formula & symmetry & case & functional & remark & density of states within about 0.2 eV of the Fermi level [states/eV per atom] \\
\hline
Cu2GeSeTe2 & Imm2 & (100) surface, 8.5 Å film & HSE & doubtful & 0.116 \\